First-principles data

According to r²SCAN+rVV10 with HSE06 band edges, F-43m GaP(110) on I41/amd HfSiO4(101), fit 2 has a valence offset (film less substrate) of 1.91 eV and a conduction offset (film less substrate) of -3.17 eV.
At the r²SCAN level, SrTa on amorphous ZrO2 (remark: a learned potential made the glass) shows a work function of the parted electrode of 2.83 eV and a unrelaxed work of separation of 3.25 J/m².
According to r²SCAN+rVV10, I4mm BaSrTi2O6(110) [perovskite (100)] on Fd-3m Co3O4(100) has a work of separation of 2.38 J/m², a shortest distance across of 1.78 Å and an interface dipole of 0.328 eV.
At the a dielectric-dependent hybrid + SOC level, PbSnO3/Sr0.5Ca0.5SnO3 on Sr0.5Ca0.5SnO3(001) (remark: this method failed a lab check: barrier for electrons) shows an electron barrier from the first layer into the second of 0.312 eV.
At the r²SCAN+rVV10 with HSE06 band edges level, F-43m SiC(110) on Fm-3m SrO(100) shows a valence offset (film less substrate) of 0.182 eV and a conduction offset (film less substrate) of -2.37 eV.
According to r²SCAN, a film of a-Ta0.6Si0.4O2.3 on 4H-SiC (remark: a learned potential made the glass) has an insulator density of 5.04 g/cm³ and an insulator's optical permittivity of 3.12.
According to r²SCAN+rVV10, orthorhombic strontium hydride (001) covered by C49 hafnium digermanide (010), lattice match 3 has a shortest distance across of 1.68 Å and an interface dipole of 2.00 eV.
According to r²SCAN, HfMnGe (Pnma) has a volume of 16.5 Å³/atom.
According to r²SCAN+rVV10 with HSE06 band edges, a face-centered cubic gold (111)/antifluorite potassium telluride (111) stack (remark: this method failed a lab check: a barrier's change between two metals on one substrate) has an electron barrier of 1.19 eV and a hole barrier of 1.60 eV.
According to r²SCAN, orthorhombic cadmium beryllium sulfide (CdBeS2) (Pna2_1, orthorhombic) has a bulk modulus of 76 GPa.
According to r²SCAN+rVV10 with HSE06 band edges, Pnma BaBr2(001) on R-3c Al2O3(0001) has a valence offset (film less substrate) of 0.333 eV and a conduction offset (film less substrate) of -2.67 eV.
According to r²SCAN+rVV10 with HSE06 band edges, Pnnm InS(010) on P63mc MgTe(10-10) has a valence offset (film less substrate) of -0.465 eV and a conduction offset (film less substrate) of -1.69 eV.